r2SCAN+rVV10 predicts that the reaction Al(acac)2* + F* → Al vacancy + AlF(acac)2(g) at a top Al atom (originally bonded to 5 F) on α-AlF3(01-12) at its fivefold site (1.92 nm² cell) (remark: not checked against measurements; a state may be metastable) has an energy required for desorption of the etch product of 5.50 eV.
r2SCAN+rVV10 gives the reaction ZnCl2(CO)2* + 2 H* (on O) → Zn vacancy holding 2 H + ZnCl2(CO)2(g) at a top Zn atom (originally bonded to 3 O) on clean wurtzite ZnO(10-10) surface (1.34 nm² cell) (remark: not checked against measurements; a state may be metastable) an energy required for desorption of the etch product of 3.16 eV.
r2SCAN+rVV10 gives the reaction AlH2* + F* → Al vacancy + AlH2F(g) at a top Al atom (originally bonded to 2 O and 2 F) on F-covered amorphous Al2O3 (7.2 F atoms/nm²) (1.11 nm² cell) (remark: not checked against measurements; a state may be metastable; one patch of a glass that a learned potential made; the surface is metastable, as it has a lower form) an energy required for desorption of the etch product of 2.75 eV.
r2SCAN+rVV10 predicts that the reaction GaCl3(PMe3)2* + 3 H* (on O) → Ga vacancy holding 3 H + GaCl3(PMe3)2(g) at a top Ga atom (originally bonded to 3 O) on β-Ga2O3 (010), clean surface (1.37 nm² cell) (remark: not checked against measurements; a state may be metastable; the surface is metastable, as it has a lower form) has an energy required for desorption of the etch product of 3.12 eV.